Simulation summary

Task: estimate the HSE result for Ga_{Sn} (site 1 of 2) in Sn6AsTe3S2 (C2/m) (1 of 18 replaced).
Answer: D(E) averaged from about 0.4 eV below to about 0.4 eV above E_F 0.290 states/eV per atom

Q: What does r²SCAN give for substitutional vanadium on the indium site in beta-W-type Nb3In (1 of 8 replaced)?
A: The D(E) averaged from about 0.4 eV below to about 0.4 eV above E_F is 1.134 states/eV per atom.

Task: estimate the GGA-PBEsol result for ScRhAs (P31m).
Answer: D(E) averaged from about 0.4 eV below to about 0.4 eV above E_F 0.641 states/eV per atom

Q: What does mBEEF give for La3In3Ga (P-1)?
A: The D(E) averaged from about 0.4 eV below to about 0.4 eV above E_F is 0.803 states/eV per atom.

Q: What does HSE give for As substituting for Si (site 2 of 2) in Mg2Si (P-62m) (1 in 18)?
A: The D(E) averaged from about 0.4 eV below to about 0.4 eV above E_F is 0.161 states/eV per atom.

Task: estimate the HSE result for Nb2Ni (I4/mcm).
Answer: D(E) averaged from about 0.4 eV below to about 0.4 eV above E_F 0.791 states/eV per atom

Q: What does DFT-LDA give for ordered TaAs0.4P0.6 (P-6m2)?
A: The D(E) averaged from about 0.4 eV below to about 0.4 eV above E_F is 0.201 states/eV per atom.

Q: What does GGA-PBEsol give for Ta_{W}^{0} (8-fold site) in TaW2Mo (P4mm) (32 atoms per supercell)?
A: The D(E) averaged from about 0.4 eV below to about 0.4 eV above E_F is 0.449 states/eV per atom.

Q: What does r²SCAN give for N_{i}^{0} in Pd5CuIn2 (Pbam) (32 atoms per supercell)?
A: The D(E) averaged from about 0.4 eV below to about 0.4 eV above E_F is 0.321 states/eV per atom.

Q: What does r2SCAN+D3(BJ) give for Vac_{Y}^{0} (next to 2 As, 3 Bi and 1 Sb) in Y6As2SbBi3 (P-1) (36 atoms per supercell)?
A: The D(E) averaged from about 0.4 eV below to about 0.4 eV above E_F is 0.259 states/eV per atom.

Q: What does r²SCAN give for Nb2Rh9Zn (P4/mmm)?
A: The D(E) averaged from about 0.4 eV below to about 0.4 eV above E_F is 0.794 states/eV per atom.

Q: What does WC give for MnP-type zirconium monotelluride?
A: The D(E) averaged from about 0.4 eV below to about 0.4 eV above E_F is 0.482 states/eV per atom.

Q: What does HSE12s give for ScNi2Ge3 (Fmmm)?
A: The D(E) averaged from about 0.4 eV below to about 0.4 eV above E_F is 0.370 states/eV per atom.

Q: What does DFT-LDA give for IrNiGe2Si2 (R-3m)?
A: The D(E) averaged from about 0.4 eV below to about 0.4 eV above E_F is 0.330 states/eV per atom.

Task: estimate the r2SCAN+D3(BJ)-ATM result for CaRhCu4 (F-43m).
Answer: D(E) averaged from about 0.4 eV below to about 0.4 eV above E_F 0.376 states/eV per atom

Task: estimate the vdW-DF2 result for Ta2Ti (P6_3/mmc).
Answer: D(E) averaged from about 0.4 eV below to about 0.4 eV above E_F 1.211 states/eV per atom

Q: What does rev-vdW-DF2 give for Vac_{S}^{0} in Yb2CdS4 (I4_1/amd) (28 atoms per supercell)?
A: The D(E) averaged from about 0.4 eV below to about 0.4 eV above E_F is 0.265 states/eV per atom.

Q: What does HSE give for Vac_{Mg}^{0} (11-fold site) in Mg5RhAg (P4/mmm) (28 atoms per supercell)?
A: The D(E) averaged from about 0.4 eV below to about 0.4 eV above E_F is 0.333 states/eV per atom.

Task: estimate the BEEF-vdW result for Bi_{Ti} in Ti2GaN MAX phase (1 of 16 replaced).
Answer: D(E) averaged from about 0.4 eV below to about 0.4 eV above E_F 0.491 states/eV per atom

Task: estimate the HSE result for In_{Ge} in Sc4Ge3 (I-43d) (1 of 12 replaced) (remark: doubtful: the average over energy may be far from the value at the Fermi level itself, and can even change the other way).
Answer: D(E) averaged from about 0.4 eV below to about 0.4 eV above E_F 0.233 states/eV per atom

Task: estimate the r²SCAN result for Pt9AlSn2 (P4/mmm).
Answer: D(E) averaged from about 0.4 eV below to about 0.4 eV above E_F 0.395 states/eV per atom

Q: What does HSEsol give for N_{B} in Nb3B2 (P4/mbm) (1 of 12 replaced)?
A: The D(E) averaged from about 0.4 eV below to about 0.4 eV above E_F is 0.223 states/eV per atom.

Q: What does TASK give for rock salt hafnium(III) nitride (Fm-3m)?
A: The D(E) averaged from about 0.4 eV below to about 0.4 eV above E_F is 0.272 states/eV per atom.

Task: estimate the HSE result for Cd_{In} (2-fold site) in In2SnBi2 (C2/m) (1 of 12 replaced) (remark: doubtful).
Answer: D(E) averaged from about 0.4 eV below to about 0.4 eV above E_F 0.399 states/eV per atom

Q: What does r²SCAN give for Au_{Ni} in MnFePtNi (Imm2) (1 of 8 replaced)?
A: The D(E) averaged from about 0.4 eV below to about 0.4 eV above E_F is 0.874 states/eV per atom, the spin polarisation near the Fermi level is -6.30 %, the net magnetic moment of the simulation cell (spin only) is 1.825 μ_B and the maximum local spin moment is 3.747 μ_B.

Task: estimate the r2SCAN+SOC result for Pt5PdZn2 (Pbam).
Answer: D(E) averaged from about 0.4 eV below to about 0.4 eV above E_F 0.765 states/eV per atom

Task: estimate the rSCAN result for a neutral C vacancy in TiTaCN (R3m) (28-atom cell).
Answer: D(E) averaged from about 0.4 eV below to about 0.4 eV above E_F 0.373 states/eV per atom

Q: What does r2SCAN+rVV10 give for substitutional vanadium on the titanium site (next to 8 Ru) in Ti3Nb2Ru6Al (Pmm2) (1 of 6 replaced) (remark: doubtful: the average over energy may be far from the value at the Fermi level itself, and can even change the other way)?
A: The D(E) averaged from about 0.4 eV below to about 0.4 eV above E_F is 0.619 states/eV per atom.

Q: What does GGA-PBEsol give for Pd_{Cu} in Au2CuSn3 (P2_1/m) (1 of 4 replaced)?
A: The D(E) averaged from about 0.4 eV below to about 0.4 eV above E_F is 0.354 states/eV per atom.

Q: What does r2SCAN+SOC give for P substituting for Bi in SrPd2Bi (R-3m) (1 in 8) (remark: doubtful)?
A: The D(E) averaged from about 0.4 eV below to about 0.4 eV above E_F is 0.447 states/eV per atom.

Q: What does rSCAN give for Ni4GeSi (P4mm)?
A: The D(E) averaged from about 0.4 eV below to about 0.4 eV above E_F is 0.290 states/eV per atom.

Q: What does DFT-LDA give for Nb3Se (Pm-3n)?
A: The D(E) averaged from about 0.4 eV below to about 0.4 eV above E_F is 0.577 states/eV per atom.